DFT results

HfTaSi (Ima2) by LDA -> computed electronic band gap 0.0 eV